First-principles data

With r²SCAN, we obtain for Pt₃Ta₂Se₈ (Pbam) a shortest Pt–Se distance of 2.44 angstrom and a shortest Ta–Se distance of 2.57 angstrom. Calculations on TiU₂Se₆ (C2/m) with r2SCAN+rVV10 yield a shortest Ti–Se distance of 2.57 angstrom and a shortest U–Se distance of 2.75 angstrom. Calculations on Zr8Ga4CN3 (P-3m1) with r²SCAN yield a shortest Zr–N distance of 2.27 angstrom, a shortest Zr–C distance of 2.29 angstrom and a shortest Zr–Ga distance of 2.91 angstrom. Calculations on C₂H₈N₈O₆Sr (C2/c) with r2SCAN+rVV10 yield a shortest O–H distance of 0.97 angstrom, a shortest O–N distance of 1.30 angstrom, a smallest nitrogen–nitrogen separation d_min of 1.31 angstrom, a shortest C–N distance of 1.34 angstrom and a shortest Sr–O distance of 2.50 angstrom. With r2SCAN+rVV10, we obtain for ZrHgCs₂Se₄ (Fddd) a shortest Zr–Se distance of 2.54 angstrom, a shortest Hg–Se distance of 2.68 angstrom and a shortest Cs–Se distance of 3.72 angstrom. Calculations on Cu₂PdBa₂ (C2/m) with r²SCAN yield a smallest copper–copper separation d_min of 2.44 angstrom, a shortest Pd–Cu distance of 2.60 angstrom and a shortest Ba–Cu distance of 3.18 angstrom. With r²SCAN, we obtain for SnGa₅In₅ (P6̄m2) a smallest gallium–gallium separation d_min of 2.64 angstrom, a shortest In–Ga distance of 2.77 angstrom, a shortest In–Sn distance of 3.16 angstrom and a smallest indium–indium separation d_min of 3.35 angstrom. With r²SCAN, we obtain for IrCo₃ (Pmmm) a smallest cobalt–cobalt separation d_min of 2.45 angstrom and a shortest Co–Ir distance of 2.58 angstrom.